4H-SiC, In_C, polytype 4H, h site of the C sublattice, defect charge -1 by PBEsol (partly with r²SCAN force constants) + T-matrix (remark: not checked against measurements; the defect's scattering is probably a little low; a charged defect's resonance can depend on the cell's size; from a small supercell, whose images affect the defect strongly) => lowest resonant phonon-scattering frequency (sharp or broad, from the scattering phase shifts) 3.4 THz
MgO (space group Fm-3m), interstitial As, charge +3 by PBEsol (partly with r²SCAN force constants) + T-matrix (remark: not checked against measurements; the defect's scattering is probably a little low; a charged defect's resonance can depend on the cell's size) => lowest resonant phonon-scattering frequency (sharp or broad, from the scattering phase shifts) 4.0 THz
zinc-blende GaAs (space group F-43m), interstitial Na, charge +1 by HSE06 (partly with r²SCAN force constants) + T-matrix (remark: not checked against measurements; the defect's scattering is probably a little low; a charged defect's resonance can depend on the cell's size) => lowest resonant phonon-scattering frequency (sharp or broad, from the scattering phase shifts) 3.7 THz
beta-Si3N4 (space group P63/m), interstitial Na, charge +1 by PBEsol (partly with r²SCAN force constants) + T-matrix (remark: not checked against measurements; the defect's scattering is probably a little low; a charged defect's resonance can depend on the cell's size; this method makes the pure crystal's conductivity far too high; rough, as an atom is too loosely held to be harmonic) => lowest resonant phonon-scattering frequency (sharp or broad, from the scattering phase shifts) 0.76 THz